PBE+D3(BJ) run on monoclinic Ga8S3Se5 (space group Cm, no. 8), 2D sheet, 1 layer (remark: doubtful) finished: electron affinity χ = 3.84 eV
DFT (PBEsol) run on orthorhombic Br2Cl3Cs5 (space group Cmmm, no. 65), neutral V_Br center, 30-atom cell (remark: doubtful) finished: total spin moment per cell = 1.001 μ_B
DFT-LDA run on monoclinic S3SeZn4(010) surface (space group Cm, no. 8), 7.7 Å film finished: E_vac − E_VBM = 6.12 eV
r2SCAN+SOC run on monoclinic B4Ta3V3 (space group P2/m, no. 10), neutral v_Ta center (12-fold site), 30-atom cell finished: density of states N(E) averaged over approximately EF ± 0.4 eV = 0.427 states/eV per atom